Calculations on the reaction N-H* + PO(OMe)3 → N-PO(OMe)2* + MeOH (first ligand exchange) on β-Si3N4(0001) (NH2: 6.0/nm², NH: 6.0/nm²) (1.50 nm² cell) with rev-vdW-DF2//r2SCAN+rVV10 (remark: r2SCAN+rVV10 missed its lab check on barriers) yield an activation barrier (from the adsorbed state) of 1.53 eV, a transition-state energy (relative to the separated reactants) of 0.94 eV, a reverse barrier (from the adsorbed products) of 1.54 eV and an overall barrier (largest rise from any state to a later one, desorption included) of 1.53 eV.
Calculations on an O atom (bonded to 2 In, 1 Ga and 1 Zn at 1.87 to 2.21 Å) in amorphous In-Ga-Zn oxide (In:Ga:Zn = 2:1:3) (defect-free, quenched sample 3) with r2SCAN with semicore states (remark: such values missed their lab check; a learned potential made the glass; the sign means little, as η is near 1) yield a quadrupole coupling C_Q of ¹⁷O of 1.71 MHz.
Calculations on a single chromium adatom at an A-type step, with its square microfacet, on Pt(111) with transition-state theory on r2SCAN+rVV10 with PBEsol's prefactor (remark: this method missed its lab check on barriers; the slab's magnetism may be an artefact; only a scale, as the barrier is under 3 kT) yield a rate per path of hopping on the terrace (400 °C) of 2.1e+11 s⁻¹.
Calculations on zinc substituting for lanthanum in hexagonal lanthanum(III) oxide (charge +1, spin 1, about Cs symmetry, nucleus: O with 5 La at 2.70 to 2.78 Å and 4 O at 2.95 to 3.11 Å, with the most spin, mean of 2 alike) with hybrid DFT (HSE06) (remark: a lower, rearranged state exists) yield an isotropic ¹⁷O hyperfine coupling a of -19.8 MHz, an axial ¹⁷O hyperfine coupling b (A∥ = a + 2b) of -62.7 MHz, a quadrupole coupling eQVzz/h of ¹⁷O of -15.9 MHz, a field-gradient asymmetry η of 0.02, a net spin on the atom (in its Voronoi cell) of 0.887 electrons and a net s spin on the atom (in its PAW sphere) of 0.012 electrons.
With r2SCAN ΔSCF, we obtain for a boron–sulfur defect pair (B_Si–S_C) in 4H-silicon carbide (4H polytype, charge +1, on the Si site with 4 C at 1.88 to 1.89 Å and the C site with 4 Si at 1.88 to 1.90 Å, atom: Si with 3 C at 1.84 Å and 1 S at 2.18 Å, 2.2 Å from the defect) (remark: such values missed their lab check; the frozen core may make Si's shifts 10 to 20% too large) a core-level Si 2p binding-energy shift (relative to the same site in the perfect crystal) of 0.92 eV, a core-level Si 2p binding-energy shift (relative to the mean over Si's sites in the perfect crystal) of 0.90 eV, an initial-state part of the Si 2p shift (relative to the same site in the perfect crystal) of 0.93 eV and a final-state (screening) part of the Si 2p shift (relative to the same site in the perfect crystal) of -0.01 eV.
With r2SCAN with half a core hole, we obtain for an O atom (neighbours Zn at 1.92 Å (which has 4 O), Zn at 2.01 Å (4 O), In at 2.22 Å (5 O), In at 2.27 Å (6 O)) in non-crystalline In-Zn oxide of metal composition In:Zn = 1:1 (defect-free, quenched sample 7, 1 eV broadening, energy scale calibrated to ZnO's measured peak) (remark: such values missed their lab check; a learned potential made the glass) an onset of the O K-edge absorption (where the cross-section reaches 0.25 Mb) of 531.26 eV, a centroid of the O K-edge absorption (over 528 to 548 eV) of 538.52 eV, a peak energy of the O K-edge absorption (1st of 3 peaks) of 534.3 eV, a peak energy of the O K-edge absorption (2nd of 3 peaks) of 537.1 eV and a peak energy of the O K-edge absorption (3rd of 3 peaks) of 541.0 eV.
Calculations on Cu self-diffusion along the coincidence interface of Cu(111) with Ti-terminated TiN(111) (matched at 4:3 surface cells, rotated by 30°, TiN strained by -2.4% and -2.4%) with DFT (r2SCAN) (remark: this method missed its lab check; an idealized interface) yield an activation energy including any defect formation (along [-101]) of 1.44 eV, an activation energy including any defect formation (along [1-21]) of 1.44 eV and an activation energy in the easiest direction minus the bulk's of -0.52 eV.
Calculations on a Ga atom (bonded to 4 O; 3.97 Å from the defect) at an O vacancy holding one H (charge -1; as H on metal; the missing O was bonded to 4 Zn; nearest metals Zn at 1.8 Å, Zn at 1.8 Å, Zn at 2.0 Å, Zn at 2.2 Å and Ga at 3.1 Å) in non-crystalline Ga-Zn oxide of metal composition Ga:Zn = 1:2 with DFT (r2SCAN) (remark: not checked against measurements; a learned potential made the glass; it may ionize in a larger cell; metals trap two of the electrons, and in HSE06 such forms are almost never as stable as charge +1; without the cell's charged background, about 0.2 eV higher per unit of positive charge; with the core hole its sign may differ) yield an initial-state Ga 1s binding-energy shift (relative to its element's mean in the defect-free film) of -0.52 eV and an initial-state Ga 1s binding-energy shift (relative to the same atom without the defect) of -0.10 eV.
Calculations on Al(hfac)(CH3) adsorbed on Rh(100) (hfac: hexafluoroacetylacetonate) with r2SCAN+rVV10//rev-vdW-DF2 (remark: the same calculation in rev-vdW-DF2 missed its lab check) yield a formation energy (against Al(s), CH4(g), H2O(g), HF(g) and H2(g)) of 5.59 eV.
With HSE06 on r2SCAN geometries, we obtain for an O atom (bonded to 3 In; 3.21 Å from the defect) at an O vacancy holding one H (charge +1; as H on metal; the missing O was bonded to 4 In; nearest metals In at 2.1 Å, In at 2.1 Å, In at 2.4 Å, In at 2.5 Å and In at 3.5 Å) in amorphous form of In2O3 (remark: such values missed their lab check; a learned potential made the glass) a quadrupole coupling C_Q of ¹⁷O of 6.12 MHz.
Calculations on a Si dangling bond (backed by three Si, a centre of the Pb family) with N in place of the Si near the interface of interface between Si2N2O and Si(001) (0.9 Å into the Si from interface 1) with TASK (remark: one site in one model; the defect moves or rebonds away from this site; the same calculation in HSE06 missed its lab check) yield a transition level above valence band of Si (+2/0) of 0.07 eV.
Calculations on an O atom (bonded to 1 Ga and 2 Zn; 3.24 Å from the defect) at an O vacancy (charge 0; the missing O was bonded to 2 Ga and 1 Zn; nearest metals Ga at 1.5 Å, Ga at 1.7 Å, Zn at 2.6 Å, Zn at 3.2 Å and Ga at 3.6 Å) in non-crystalline Ga-Zn oxide of metal composition Ga:Zn = 2:1 with LAK on r2SCAN geometries (remark: such values missed their lab check; a learned potential made the glass) yield a quadrupole coupling C_Q of ¹⁷O of 5.08 MHz.
With DD-PBE0 on HSE06 geometries, we obtain for a calcium–zirconium defect pair (Ca_Al–Zr_Al) in aluminum nitride (charge -1, spin 1/2, about Cs symmetry, nucleus: Zr with 5 N at 2.07 to 2.73 Å, part of the defect and with the most spin) (remark: hardly checked against measurements for such a metal; the orbital term is left out, and may be large; the isotropic part lacks core polarization) an axial ⁹¹Zr hyperfine coupling b (A∥ = a + 2b) of -12.0 MHz.
Calculations on the aqueous cleavage of the W-O bond of WO2(OH)-OWO2OH (a cluster model of WO3) by HF2⁻ (3 further explicit waters, etchant at 1 mol/L, a path on which the metal first binds the new group) with LC-ωPBE-D3(BJ)/SMD//B3LYP-D4 (remark: this method missed its lab check; the metal has fewer neighbors than in many solids, so may react far more easily than its film; the metal may hold too few waters; ωB97M-V's barriers on metals are below measured ones; forms with a further bridge, which can be much lower, were left out) yield a Gibbs energy barrier at 25 °C (largest rise from the reactants or any minimum reached first) of 53.5 kJ/mol and a log10 of the Eyring rate per bond in s⁻¹ (25 °C, 1 mol/L of etchant) of 3.4.
With DFT (PBEsol), we obtain for the band of the Si-O stretch of O bonded to Hf and Si (mixed with the O-C stretch of CH3 bonded to O; one mode per cell) at the reacting site after the step O-H* + Hf(OMe)4 → O-Hf(OMe)3* + MeOH on α-cristobalite SiO2(101) surface with 4.9 single silanol groups per nm² (1.6 nm² cell) (remark: such values missed their lab check in r2SCAN+rVV10; the product may have lower forms) a harmonic wavenumber of 1027 cm-1.
Calculations on the band of the C-H stretch of CH bonded to two C and Pt (the lower in wavenumber of 2 such; one mode per cell) at the reacting site after the step Pt(MeCp)Me3 → Pt(MeCp)Me2* + Me* on Ru(0001) with 0.25 ML of O in hcp hollows, (2×2) (1.0 nm² cell) with rev-vdW-DF2 (remark: not checked against measurements; the product may have lower forms) yield an infrared intensity (per cell, field normal to the surface) of 0.2 km/mol.
With HSE06 ΔSCF on r2SCAN geometries, we obtain for Ba on Hf's site next to F on O's site in monoclinic HfO2 (P21/c) (charge -1, on the O site with 3 Hf at 2.04 to 2.14 Å, atom: Hf with 6 O at 2.04 to 2.21 Å and 1 F at 2.05 Å, 2.1 Å from the defect) (remark: such values missed their lab check, which had only other elements; the frozen core may make Hf's shifts 10 to 20% too large) a core-level Hf 4f binding-energy shift (relative to the perfect crystal) of 0.14 eV.
With HSE06 on r2SCAN geometries, we obtain for an O atom (bonded to 1 In and 2 Ga; 2.99 Å from the defect) at interstitial H (charge -1; as H on metal; nearest metals Ga at 1.5 Å, Ga at 2.6 Å, Ga at 2.9 Å, In at 2.9 Å and Ga at 3.0 Å) in amorphous In-Ga oxide (In:Ga = 1:1) (remark: such values missed their lab check; a learned potential made the glass; usually not the lowest form at this charge; includes a lasting rearrangement of the glass) a quadrupole coupling C_Q of ¹⁷O of 5.58 MHz.
With r2SCAN on PBEsol geometries, we obtain for fluorine atoms randomly occupying nickel lattice sites in Ni2Al3 (P-3m1) (6.0 per 100 lattice sites, or 15% of the Ni sites) (remark: many defects may have changed form on relaxing) a density of states at the Fermi level of 0.24 states/(eV atom).
With G0W0@ωB97X-D3(BJ)//ωB97X-D3(BJ), we obtain for gaseous ScCl3(SMe2) (name: trichloro(dimethyl sulfide)scandium) (remark: not checked against measurements) a binding energy of occupied level 13 (counted from the highest, with levels of like energy grouped) of 23.8 eV, a binding energy of occupied level 14 (counted from the highest, with levels of like energy grouped) of 24.1 eV, a binding energy of occupied level 15 (counted from the highest, with levels of like energy grouped) of 26.5 eV and a binding energy of occupied level 16 (counted from the highest, with levels of like energy grouped) of 39.6 eV.
Calculations on the reaction SiH3CH3* → SiH2CH3* + H* on Si-terminated Mo3Si(110) precovered with 11.1 C per nm² (1.35 nm² cell) with harmonic transition-state theory on rev-vdW-DF2 (remark: this method missed its lab check on clean surfaces' barriers; the surface itself rearranges; the layer rearranges into a lower form than its reference; the layer has a lower arrangement that the search missed; counts from the reactant's rearranged layer; may include a further rebuilding of the surface) yield a log10 of the backward rate constant in s⁻¹ (300 °C, per site at unit coverages) of 2.6.
Calculations on rhenium substituting for zirconium in zirconium diboride (P6/mmm) (rich limits set by the pure elements or spontaneous vacancies, ignoring other compounds) with DFT (r2SCAN) (remark: not checked against measurements; may not be converged with the cell's size) yield a solution energy (Zr-rich, Re from bulk Re) of 4.12 eV and a solution energy (B-rich, Re from bulk Re) of 0.92 eV.
With optB88-vdW//rev-vdW-DF2, we obtain for AlF(CH3CH(CH2)CH3)3 adsorbed on the mixed Al–Ru termination of RuAl(110) (remark: the same calculation in rev-vdW-DF2 missed its lab check) a formation energy (against Al(s), CH4(g), HF(g) and H2(g)) of 3.98 eV.
Calculations on N on O's site with added F near the interface of amorphous HfO2 on amorphous In2O3 (5.5 Å into the amorphous In2O3 from interface 1) with hybrid DFT (HSE06) (remark: one site in one model; its depth differs with its charge) yield a net spin moment (charge state +6) of 0.00 μB.
With DFT (PBEsol), we obtain for the band of the rock of SiH2 bonded to two O (mixed with the skeletal bend at SiH2 bonded to two O; one mode per cell) at the reacting site after the step O-H* + O-SiH3* → (O)2SiH2* + H2 (earlier: SiH3(NiPr2) binds at O-H and loses NiPr2 as HNiPr2) on OH-terminated amorphous InGaZnO4 (6.9 OH nm⁻²) (1.2 nm² cell) (remark: not checked against measurements; one small patch, and a learned potential made the glass; the product may have lower forms) an infrared intensity (per cell, field normal to the surface) of 25 km/mol.
With ωB97M-V/C-PCM//B3LYP-D4, we obtain for Si–O bond cleavage in Si(OH)F2-OSi(OH)3 (SiO2 cluster model) by HO2⁻ in aqueous solution with the anion's O–O bond left intact (3 further explicit waters, etchant at 1 mol/L, associative path) (remark: this method missed its lab check; the change with temperature is unreliable) a log10 of the Eyring rate per bond in s⁻¹ (80 °C, 1 mol/L of etchant) of 0.0.
Calculations on gaseous SiCl(OMe)2 (name: chlorodimethoxosilicon) with binary-encounter-Bethe (BEB) theory on G0W0 levels//ωB97X-D3(BJ) (remark: not checked against measurements) yield a total electron-impact ionization cross section at 70 eV of 15.6 Å², a total electron-impact ionization cross section at 100 eV of 15.3 Å², a total electron-impact ionization cross section at 200 eV of 12.3 Å², a total electron-impact ionization cross section at 500 eV of 7.26 Å² and a total electron-impact ionization cross section at 1000 eV of 4.41 Å².
With LAK on r2SCAN geometries, we obtain for an O atom (bonded to 4 In; 3.16 Å from the defect) at an O vacancy holding one H (charge -1; as H on metal; the missing O was bonded to 3 In; nearest metals In at 1.7 Å, In at 2.0 Å, In at 2.3 Å, In at 2.9 Å and Zn at 3.4 Å) in non-crystalline In-Zn oxide of metal composition In:Zn = 5:1 (remark: such values missed their lab check; a learned potential made the glass; the structure isn't a minimum in HSE06; it may ionize in a larger cell; metals trap two of the electrons, and in HSE06 such forms are almost never as stable as charge +1) a quadrupole coupling C_Q of ¹⁷O of -2.62 MHz.
Calculations on a single Au adatom at a B step (with a triangular microfacet) of Pd(111) with transition-state theory on PBEsol (remark: the same calculation in r2SCAN+rVV10 missed its lab check on barriers; the program warned about an electronic state) yield a rate per path of descending the step by a hop (25 °C) of 2100 s⁻¹, a rate per path of descending the step by a hop (100 °C) of 130000 s⁻¹, a rate per path of descending the step by a hop (250 °C) of 1.3e+07 s⁻¹ and a rate per path of descending the step by a hop (400 °C) of 1.8e+08 s⁻¹.
Calculations on a substitutional tantalum dopant in germanium (charge +1, Ta relaxed off the site, like an interstitial beside a vacancy, no free-carrier scattering, 1e20 defects/cm³) with HSE06 (partly with r2SCAN force constants) + T-matrix and Boltzmann transport (remark: the same calculation in r2SCAN missed its lab check on dopants that give free carriers; from a small supercell, whose images affect the defect strongly) yield a lattice thermal conductivity at 300 K (with only the defect's mass change) of 45.4 W/(m K) and a lattice thermal conductivity at 300 K (with only the defect's force-constant change) of 33.9 W/(m K).
Calculations on the gas-phase oxidative-addition pathway from NiCl2 + CH3CH2I to Ni(C2H5)Cl2I with transition-state theory with Eckart tunneling on PBE0-D3(BJ)//ωB97X-D3(BJ) (remark: the same calculation in ωB97M-V missed its lab check on rates; may be far slower at low pressure; backside and radical paths weren't searched) yield a log10 of the rate constant in cm³ molecule⁻¹ s⁻¹ (100 °C, high-pressure limit) of -26.1, a log10 of the rate constant in cm³ molecule⁻¹ s⁻¹ (200 °C, high-pressure limit) of -23.4, a log10 of the rate constant in cm³ molecule⁻¹ s⁻¹ (300 °C, high-pressure limit) of -21.7 and a log10 of the rate constant in cm³ molecule⁻¹ s⁻¹ (400 °C, high-pressure limit) of -20.4.
With r2SCAN+rVV10, we obtain for NF3 adsorbed on bare Cu2O(111) (coverage 0.81 per nm², intact) (remark: not checked against measurements; at best metastable, as a reacted form is lower in r2SCAN+rVV10) an adsorption energy (negative if bound) of -0.63 eV.